First-principles data

An O atom (bonded to 2 In and 1 Ga at 2.04 to 2.22 Å) in amorphous In-Ga-O with In:Ga = 3:1 (defect-free, quenched sample 8) was studied in r2SCAN meta-GGA (remark: such values missed their lab check; a learned potential made the glass), where its C_Q (e²qQ/h) of ¹⁷O equals 5.04 MHz and its asymmetry parameter η of the electric field gradient tensor equals 0.19.
Within LAK on r2SCAN geometries, an O atom (bonded to 3 In; 2.98 Å from the defect) at an O vacancy holding two H (charge 0; as two H on metals; the missing O was bonded to 3 In; nearest metals In at 2.0 Å, In at 2.3 Å, In at 2.5 Å, Zn at 2.9 Å and In at 3.4 Å) in amorphous In-Zn-O with In:Zn = 5:1 (remark: such values missed their lab check; a learned potential made the glass) is found to have a C_Q (e²qQ/h) of ¹⁷O of 5.22 MHz.
Within LAK on r2SCAN geometries, an O atom (bonded to 3 In and 1 Ga; 2.80 Å from the defect) at an O vacancy with one H 3.3 Å away (charge -1; as H on metal; the missing O was bonded to 2 Ga and 1 Zn; the metals nearest to the vacant site are Ga at 1.6 Å, In at 2.0 Å, Ga at 2.2 Å, Zn at 3.3 Å and In at 3.7 Å) in amorphous 10:1:1 indium-gallium-zinc oxide (remark: such values missed their lab check; a learned potential made the glass; it may ionize in a larger cell; metals trap two of the electrons, and in HSE06 such forms are almost never as stable as charge +1; includes a lasting rearrangement of the glass) is found to have a C_Q (e²qQ/h) of ¹⁷O of -2.67 MHz.
An O atom (bonded to 2 In, 1 Ga and 1 Zn; 2.72 Å from the defect) at two interstitial H from a split H2 (charge 0; as one H on metal and a hydroxyl; the metals nearest to either H are Zn at 1.7 Å, In at 2.1 Å, Zn at 2.5 Å, Zn at 2.5 Å and In at 2.7 Å) in InGaZnO4 quenched into the amorphous state at 270 K ps⁻¹ was studied in HSE06 on r2SCAN geometries (remark: such values missed their lab check; a learned potential made the glass), where its C_Q (e²qQ/h) of ¹⁷O equals -1.45 MHz.
Within LAK on r2SCAN geometries, an O atom (bonded to 2 In and 1 Ga; 3.89 Å from the defect) at an O vacancy holding one H (charge +1; as H on metal; the missing O was bonded to 1 In and 2 Ga; nearest metals Ga at 1.9 Å, Ga at 2.5 Å, In at 2.6 Å, In at 2.9 Å and Ga at 3.6 Å) in amorphous In-Ga-O with In:Ga = 2:1 (remark: such values missed their lab check; a learned potential made the glass) is found to have a C_Q (e²qQ/h) of ¹⁷O of 5.04 MHz.
An O atom (bonded to 1 In and 2 Zn at 1.91 to 2.02 Å) in amorphous In-Ga-Zn oxide (In:Ga:Zn = 2:1:3) (defect-free, quenched sample 5) was studied in HSE06 on r2SCAN geometries (remark: such values missed their lab check; a learned potential made the glass), where its C_Q (e²qQ/h) of ¹⁷O equals 5.06 MHz.
An O atom (bonded to 1 Ga and 3 Zn; 3.13 Å from the defect) at an O vacancy holding one H (charge -1; as H on metal; the missing O was bonded to 1 Ga and 2 Zn; nearest metals Zn at 1.3 Å, Zn at 2.0 Å, Ga at 2.7 Å, Ga at 3.2 Å and Ga at 3.4 Å) in amorphous Ga-Zn-O with Ga:Zn = 1:2 was studied in HSE06 on r2SCAN geometries (remark: such values missed their lab check; a learned potential made the glass; metals trap two of the electrons, and in HSE06 such forms are almost never as stable as charge +1), where its C_Q (e²qQ/h) of ¹⁷O equals 2.96 MHz.
Within LAK on r2SCAN geometries, an O atom (bonded to 1 In, 1 Ga and 2 Zn; 2.75 Å from the defect) at an O vacancy with one H 2.7 Å away (charge -1; as H on metal; the missing O was bonded to 2 In and 1 Ga; the metals nearest to the vacant site are In at 1.5 Å, Ga at 1.7 Å, In at 2.9 Å, Zn at 3.2 Å and In at 3.3 Å) in amorphous In-Ga-Zn oxide (In:Ga:Zn = 3:1:1) (remark: such values missed their lab check; a learned potential made the glass; metals trap two of the electrons, and in HSE06 such forms are almost never as stable as charge +1; includes a lasting rearrangement of the glass) is found to have a C_Q (e²qQ/h) of ¹⁷O of 2.98 MHz.
An O atom (bonded to 2 In and 2 Ga at 1.94 to 2.27 Å) in amorphous 3:2:1 indium-gallium-zinc oxide (defect-free, quenched sample 4) was studied in r2SCAN meta-GGA (remark: such values missed their lab check; a learned potential made the glass), where its C_Q (e²qQ/h) of ¹⁷O equals 1.86 MHz and its asymmetry parameter η of the electric field gradient tensor equals 0.27.
An O atom (bonded to 1 Ga and 2 Zn; 3.21 Å from the defect) at interstitial H (charge -1; as H on metal; nearest metals Ga at 1.6 Å, Zn at 1.7 Å, Zn at 2.7 Å, Ga at 2.7 Å and Ga at 3.2 Å) in amorphous Ga-Zn-O with Ga:Zn = 1:1 was studied in HSE06 on r2SCAN geometries (remark: such values missed their lab check; a learned potential made the glass; usually not the lowest form at this charge; includes a lasting rearrangement of the glass), where its C_Q (e²qQ/h) of ¹⁷O equals 5.78 MHz.
Within LAK on r2SCAN geometries, an O atom (neighbours Ga at 1.86 Å (which has 4 O), Ga at 1.87 Å (5 O), In at 2.05 Å (5 O); 3.35 Å from the defect) at an O vacancy (charge 0; the missing O was bonded to 1 In and 2 Ga; nearest metals Ga at 1.3 Å, Ga at 1.4 Å, In at 2.6 Å, Ga at 3.3 Å and In at 3.7 Å) in amorphous In-Ga-O with In:Ga = 1:5 (remark: such values missed their lab check; a learned potential made the glass) is found to have a C_Q (e²qQ/h) of ¹⁷O of 5.43 MHz and an asymmetry parameter η of the electric field gradient tensor of 0.55.
Within r2SCAN meta-GGA, an O atom (bonded to 2 In and 2 Zn; 3.98 Å from the defect) at interstitial H (charge -1; as H on metal; nearest metals In at 1.9 Å, In at 2.0 Å, In at 2.6 Å, In at 3.2 Å and In at 3.5 Å) in amorphous In-Zn oxide (In:Zn = 1:1) (remark: such values missed their lab check; a learned potential made the glass; usually not the lowest form at this charge) is found to have a C_Q (e²qQ/h) of ¹⁷O of 1.35 MHz and an asymmetry parameter η of the electric field gradient tensor of 0.42.
An O atom (bonded to 1 Ga and 2 Zn; 3.59 Å from the defect) at interstitial H (charge -1; as a hydroxyl; nearest metals Zn at 2.3 Å, Zn at 2.4 Å, Ga at 2.6 Å, In at 2.6 Å and In at 3.0 Å) in amorphous 1:3:2 indium-gallium-zinc oxide was studied in HSE06 on r2SCAN geometries (remark: such values missed their lab check; a learned potential made the glass; metals trap two of the electrons, and in HSE06 such forms are almost never as stable as charge +1), where its C_Q (e²qQ/h) of ¹⁷O equals 5.41 MHz.
An O atom (bonded to 3 In and 1 Ga; 3.83 Å from the defect) at interstitial H (charge -1; as a hydroxyl; nearest metals Ga at 2.6 Å, In at 2.7 Å, In at 2.9 Å, In at 2.9 Å and Ga at 2.9 Å) in amorphous In-Ga-O with In:Ga = 1:1 was studied in r2SCAN meta-GGA (remark: such values missed their lab check; a learned potential made the glass; metals trap two of the electrons, and in HSE06 such forms are almost never as stable as charge +1), where its C_Q (e²qQ/h) of ¹⁷O equals -1.42 MHz and its asymmetry parameter η of the electric field gradient tensor equals 0.35.
Within r2SCAN meta-GGA, an O atom (bonded to 3 Ga and 1 Zn at 1.87 to 2.06 Å) in amorphous Ga-Zn-O with Ga:Zn = 5:1 (defect-free, quenched sample 5) (remark: such values missed their lab check; a learned potential made the glass) is found to have a C_Q (e²qQ/h) of ¹⁷O of -2.67 MHz and an asymmetry parameter η of the electric field gradient tensor of 0.77.
An O atom (bonded to 3 Ga; 3.15 Å from the defect) at an O vacancy with one H 2.6 Å away (charge -1; as H on metal; the missing O was bonded to 4 Ga; the metals nearest to the vacant site are Ga at 1.5 Å, Ga at 1.8 Å, Ga at 2.3 Å, Ga at 2.3 Å and Ga at 3.3 Å) in a-Ga2O3 was studied in r2SCAN meta-GGA (remark: such values missed their lab check; a learned potential made the glass; metals trap two of the electrons), where its C_Q (e²qQ/h) of ¹⁷O equals 4.34 MHz and its asymmetry parameter η of the electric field gradient tensor equals 0.41.